DFT results

orthorhombic RbLiPuS3 (space group #63) by HSE06 hybrid DFT → calculated direct band gap 1.85 eV
monoclinic Rb6BrCl2F3 (space group #12) by r²SCAN+rVV10 → Rb 4p PDOS per atom integrated over occupied states 6.0, band center ε_4p − E_VBM of occupied Rb states -8.80 eV, Br 4p PDOS per atom integrated over occupied states 5.8, band center ε_4p − E_VBM of occupied Br states -0.47 eV, Cl 3p PDOS per atom integrated over occupied states 5.8, band center ε_3p − E_VBM of occupied Cl states -0.87 eV
C8H6CrO4 (space group P-1) by r²SCAN+rVV10 → stiffness coefficient c24 0.9 GPa, stiffness coefficient c25 0.6 GPa, stiffness coefficient c26 1.6 GPa, stiffness coefficient c34 -0.9 GPa, stiffness coefficient c35 1.3 GPa, stiffness coefficient c36 -0.3 GPa
triclinic Er(IO3)3·2H2O (space group #2) by r²SCAN+rVV10 shifted to the HSE06 gap → refractive index at 589 nm in a direction 35° from the b axis 1.92, refractive index (589 nm, 31° from c) 1.98, refractive index at 589 nm in a direction 56° from the b axis 2.01
V3Cr5 (space group Cmmm) by r2SCAN meta-GGA → log-log slope of magnetic moment versus volume 2.88, K 122 GPa
ReSi2O3(PO4)3 (space group P-1) by HSE06 hybrid DFT → calculated bandgap 3.7 eV
Pa3B2C4 (space group Immm) by r2SCAN meta-GGA → Fermi-level density of states 0.41 per eV per atom
orthorhombic CuFeAlO4 (space group #20) by HSE06 hybrid DFT → highest Fe on-site moment magnitude within atom-centered spheres 4.01 Bohr magnetons, highest Cu on-site moment magnitude within atom-centered spheres 0.76 Bohr magnetons, highest O on-site moment magnitude within atom-centered spheres 0.21 Bohr magnetons